We ran r²SCAN on Fe segregated at the Σ5 (210)[001] symmetric tilt grain boundary in fcc Cu (solute at the most compressed Cu site of the GB, 1 atom per 0.86 nm²) (remark: this method missed its lab check) and found that its dopant or impurity segregation energy, bulk Cu substitutional site as zero (negative if trapped) is 0.00 eV.
When magnesium at the silicon position adjacent to a vacant silicon site (MgSi–VSi) in 4H-SiC (both defects at cubic (k) sites of the Si sublattice, net magnetic moment 0 μB at q = 0 and 1 μB at q = -1, not the lowest-energy form but a metastable one at q = 0) is calculated with r²SCAN (remark: the same atoms are lower as another defect; may be a broken-symmetry spin state), the total mass-weighted distortion ΔQ (0/-1) is 0.72 amu^½ Å and the largest atom displacement on changing charge state, 0/-1 is 0.09 Å.
We ran LC-ωPBE-D3(BJ)/SMD//B3LYP-D4 on Ge-H scission in the SiGe cluster model GeH₂(SiH₃)-H by H2O, assisted by NH₃, in water (explicit solvation by 3 extra waters, 1 molar etchant, direct channel, not via an adduct) (remark: this method missed its lab check) and found that its complexation free energy at 25 °C (reactant complex minus separated reactants) is 29.3 kJ mol⁻¹, its Gibbs free energy of activation for Ge–O bond formation, Ge–H bond cleavage and 2 H transfers at 25 °C relative to the separated reactants is 145.2 kJ mol⁻¹ and its ΔG of the product complex vs. separated reactants (25 °C) is 29.5 kJ mol⁻¹.
We ran RPBE on In at the coincidence interface of Cu(111) with C-terminated 3C-SiC(-1-1-1) (one solute atom per 0.72 nm², matched at 13:9 surface cells, rotated by 13.9°, SiC strained by -1.4% and -1.4%) (remark: the same calculation in r2SCAN missed its lab check; an idealized interface, with no sites tried inside the SiC) and found that its Rice-Wang ΔW_sep per solute, solute retained on the cleaved Cu surface (< 0 embrittling) is -0.85 eV.
When SiH₂I adsorbed on silicon-terminated PtSi(011) (lattice axes b < a < c) with a precoverage of 6.3 I per nm² (slab area 1.58 × 10⁻¹⁴ cm² per cell) is calculated with rev-vdW-DF2 (remark: the surface itself rearranges), the shortest Si-Si bond length at the adsorbate/surface interface is 2.37 Å, the r_max(Si–H), adsorbate-internal bonds is 1.49 Å and the intra-adsorbate Si–I bond length is 2.49 Å.
We ran HISS on an N vacancy close to the Si₃N₄/GaN interface for the two polar orientations of GaN (1.8 Å inside the a-Si₃N₄ layer, measured from interface 2 with the N-face (000-1) of GaN, site bonded to 3 Si atoms) (remark: one site in one model; a metastable level in HSE06; the same calculation in HSE06 missed its lab check) and found that its trap energy ET − EV for the +1/0 transition, with respect to the GaN valence band is 3.42 eV and its trap energy ET − EV for the 0/-1 transition, with respect to the GaN valence band is 1.84 eV.
We ran rev-vdW-DF2//r2SCAN+rVV10 on the reaction In* + 3 F* + 2 N2H4(g) → In vacancy + InF3(N2H4)2(g) at a top In atom (originally bonded to 6 F) on InF₃ (01-12) (periodic surface cell, 1.17 nm² in area) (remark: not checked against measurements) and found that its energy of the overall reaction per atom removed is 1.68 eV.
We ran rev-vdW-DF2 on AlH(CH₃)₂* dissociation into Al(CH₃)₂* and H* on Al-terminated Al₃Ta(110) with 7.2 preadsorbed Br atoms per nm² (slab area 1.4 × 10⁻¹⁴ cm² per cell) (remark: the layer has a lower arrangement that the search missed; the barrier may be too high, as the path starts above the reactants' lowest state; the saddle has no imaginary mode on a rigid slab; the surface itself rearranges; counts from the reactant's rearranged layer; the top may be too high, as its layer is in a higher form than the reactant's; may include a further rebuilding of the surface) and found that its Al-H separation at the saddle point for the dissociating bond is 2.10 Å, its Bader charge on the adsorbate in the transition state (net) is 0.22 e and its ΔE_ZPE‡ for the forward reaction is -0.07 eV.
When an In atom (neighbours O at 2.11, 2.11, 2.14, 2.15 and 2.28 Å; nearest metal Zn at 3.05 Å; 2.43 Å from the defect) at an O vacancy (charge +2; the missing O was bonded to 2 In and 2 Zn; nearest metals In at 2.4 Å, In at 2.4 Å, Zn at 2.5 Å, Zn at 2.5 Å and Zn at 2.8 Å) in amorphous In-Zn-O with In:Zn = 1:2 is calculated with HSE06 ΔSCF on r2SCAN geometries (remark: not checked against measurements; a learned potential made the glass; includes a lasting rearrangement of the glass; without the cell's charged background, about 0.2 eV higher per unit of positive charge), the ΔBE(In 3d) relative to the In mean in the defect-free film is 0.39 eV.
We ran r2SCAN+rVV10 on a 5-atom Au cluster on Si(111), with one CH3 on each top Si atom (lowest form found, unreacted with the surface) (remark: this method missed its lab check; may include a change of the surface itself; an atom lies within the surface; includes the cost of raising sunken adatoms to the surface; the intact adatom is only metastable; a larger cell may hold a lower, longer shape; rests on an intact structure that is metastable against reacting with the surface) and found that its −E_form per atom of the adsorbed cluster, relative to isolated adatoms (positive = stable) is 1.43 eV and its energy required to detach a single atom from the cluster onto the bare surface as an isolated adatom is 1.78 eV.
We ran RPBE on a single Pd adatom at an A step (with a square microfacet) of Al(111) (remark: the adatom is metastable, as it's lower once it enters or rearranges the surface) and found that its energy change on moving from the terrace to the foot of the step is -0.772 eV.
We ran LAK on r2SCAN geometries on a Ga atom (neighbours O at 1.89 and 1.92 Å; H at 1.58 Å; nearest metal Ga at 3.03 Å; 1.2 Å from the defect) with the most spin in its sphere at an O vacancy with one H 2.1 Å away (charge 0; as H on metal; the missing O was bonded to 2 Ga; the metals nearest to the vacant site are Ga at 1.2 Å, Ga at 2.2 Å, Ga at 3.2 Å, Ga at 3.5 Å and Ga at 3.5 Å) in amorphous Ga2O3 (remark: a learned potential made the glass; this form is never the stable one in HSE06) and found that its s-orbital spin population in the atom's PAW sphere is 0.081 electrons, its p contribution to the atom's net spin in its projector augmented-wave (PAW) sphere is 0.147 electrons and its d spin density integrated over the atom's PAW sphere is 0.005 electrons.
When an In atom (bonded to 6 O; 3.48 Å from the defect) at an O vacancy (charge 0; the missing O was bonded to 1 In and 2 Zn; nearest metals Zn at 1.7 Å, In at 1.8 Å, Zn at 2.4 Å, In at 3.5 Å and In at 3.5 Å) in amorphous In-Zn oxide (In:Zn = 2:1) is calculated with HSE06 on r2SCAN geometries (remark: such values missed their lab check, which had only other elements; a learned potential made the glass; includes a lasting rearrangement of the glass), the C_Q (e²qQ/h) of ¹¹⁵In is -172 MHz.
We ran LAK on r2SCAN geometries on an In atom (bonded to 6 O; 3.37 Å from the defect) at an O vacancy (charge 0; the missing O was bonded to 2 In and 1 Ga; nearest metals Ga at 1.6 Å, In at 2.0 Å, In at 2.6 Å, In at 3.1 Å and In at 3.4 Å) in amorphous In-Ga-O with In:Ga = 2:1 (remark: such values missed their lab check, which had only other elements; a learned potential made the glass) and found that its C_Q (e²qQ/h) of ¹¹⁵In is -181 MHz.
We ran HSE06 on N on O's site with added H near the interface of amorphous Al2O3 on amorphous In3GaZn2O8 (2.4 Å into the amorphous In3GaZn2O8 from interface 1) (remark: one site in one model; the passivant doesn't stay bonded at the defect; includes a wider rearrangement of the stack; its depth differs with its charge; this method missed its lab check) and found that its E(+6/+5) − EV, with EV of amorphous In₃GaZn₂O₈ is 1.24 eV.
When layer-ordered Al-doped monoclinic ZrO₂ (P21/c), dopants on 12.5% of the cation sites filling adjacent cation planes in turn normal to the polar phase's a axis, with compensating vacancies on 3.12% of the O sites (no applied stress or strain, modeled with a Zr₂₈Al₄O₆₂ cell) is calculated with HSE06 on r2SCAN+rVV10 geometries (remark: not checked against measurements), the calculated bandgap energy (counting any defect levels) is 5.2 eV.
We ran r²SCAN on scandium at the zirconium position adjacent to scandium at the zirconium position (ScZr–ScZr) in monoclinic ZrO₂ (P2₁/c) (global-minimum configuration found for each charge state) (remark: the pair may not be bound; its two charges lie on unlike sites or axes; not checked against measurements) and found that its ε(2-/0) − Ev is 0.49 eV, its pressure coefficient of the (0/-2) transition level relative to the valence band maximum is 8 meV/GPa and its ∂(E_CBM − ε(0/-2))/∂P is -8 meV/GPa.
When gaseous VC12H28O4, the monomer of V2(OiPr)8 (from the solid, SG P-1, 1 formula unit in the primitive cell) is calculated with rev-vdW-DF2, the dipole moment μ is 0.31 D and the lowest harmonic vibrational frequency is 16 cm^-1.
We ran BEEF-vdW on rescaled rev-vdW-DF2 geometries on subsurface N interstitial in Ti(0001) (most stable subsurface site at depths of 2.15 to 4.3 Å, 1.9 N per nm²) (remark: the same calculation in rev-vdW-DF2 missed its lab check on pure metals; magnetic, but relaxed without spin) and found that its absorption energy of N relative to NH₃(g) − 3/2 H₂(g) (negative = exothermic) is -2.90 eV and its energy referenced to nitrogen adsorbed on the surface is -0.93 eV.
When the reaction Mg (adatom) + Ga (top layer) → Mg (top layer) + Ga (adatom) (incorporation of an adatom) on bare GaAs(110) (slab model with a 1.35 nm² lateral cell) is calculated with r2SCAN+rVV10, the Bader charge on the Mg atom in the adatom position is 1.39 e and the top-layer Mg Bader charge is 1.56 e.
We ran harmonic transition-state theory on optB88-vdW//rev-vdW-DF2 on RhCl(PF₃)₂* dissociation into RhCl(PF₃)* and PF₃* on Rh(211) with 7.9 preadsorbed CH₃ per nm² (slab area 1.78 × 10⁻¹⁴ cm² per cell) (remark: the same calculation in rev-vdW-DF2 missed its lab check on clean surfaces' barriers; the layer rearranges into a higher form than its reference, and a lower one may exist; a pose with a barely broken bond is lower; an adsorbed state may be short-lived; the search may have missed a lower arrangement of the layer; only an estimate, as no saddle converged; may be too fast, as any rise to the separated fragments isn't counted) and found that its decadic logarithm of the forward rate coefficient in s⁻¹ at 200 °C is 12.2, its decadic logarithm of the forward rate coefficient in s⁻¹ at 300 °C is 12.3 and its decadic logarithm of the forward rate coefficient in s⁻¹ at 400 °C is 12.4.
When the gas-phase ligand exchange Mo((CH3)3CN)2Cl2 + Si2H6 → MoH((CH3)3CN)2Cl + SiH3SiH2Cl is calculated with PW6B95-D3(BJ)//ωB97X-D3(BJ) (remark: not checked against measurements), the reaction enthalpy ΔHr (298 K) is 42.1 kJ mol⁻¹.
When fluorine at the oxygen position adjacent to nitrogen at the oxygen position (FO–NO) in rock salt MgO (charge +1, spin 1/2, about C2 symmetry, nucleus: O with 6 Mg at 2.09 to 2.11 Å, 3.02 Å from the atom with the most spin, mean of 2 alike) is calculated with HSE06, the ¹⁷O principal hyperfine coupling constant (smallest in magnitude) is 0.77 MHz, the ¹⁷O A-tensor eigenvalue of intermediate magnitude is 0.78 MHz, the oxygen-17 hyperfine interaction tensor eigenvalue farthest from zero is -3.71 MHz and the core correction A1c to the ¹⁷O Fermi-contact hyperfine coupling is 0.98 MHz.
When a P adatom on Mo(211) is calculated with RPBE (remark: the same calculation in r2SCAN+rVV10 missed its lab check on barriers), the hopping barrier along the easiest diffusion direction is 0.534 eV and the adatom migration barrier for hopping in the second most favourable direction is 1.130 eV.